DFT results

| Compound | Space group | Case | Method | Result |
|---|---|---|---|---|
| corundum (alumina) | - | pair made of a native oxygen interstitial and a native oxygen interstitial | HSE | pair binding energy (positive = bound) for O_i^+ + O_i^+ ⇌ (O_i-O_i)^2+ 0.28 eV; pair binding energy (positive = bound) for O_i^0 + O_i^+ ⇌ (O_i-O_i)^+ 0.54 eV; pair binding energy (positive = bound) for O_i^0 + O_i^0 ⇌ (O_i-O_i)^0 0.40 eV; pair binding energy (positive = bound) for O_i^2- + O_i^0 ⇌ (O_i-O_i)^2- 0.80 eV |
| SrVO2(SeO3)F | Pbca | Ni on V's site | HSE | ε(2−/3−) − Ev 4.02 eV; Ec − ε(2−/3−) 0.47 eV |